AgZnAsS4 [No. 82]
functional: DFT-r2SCAN
remark: without LO-TO splitting
highest zone-center phonon: 390 cm⁻¹

bismuth oxytelluride [No. 139], uniaxial [001] strain of +2%
functional: DFT-PBEsol
remark: without LO-TO splitting
highest zone-center phonon: 397 cm⁻¹

B2AsN [No. 115], under biaxial strain of +1.5% in the (001) plane, other dimensions fixed
functional: SG4
remark: without LO-TO splitting
highest zone-center phonon: 814 cm⁻¹

NaLiTa2S4 [No. 164]
functional: DFT-HSE06
remark: without LO-TO splitting
highest zone-center phonon: 435 cm⁻¹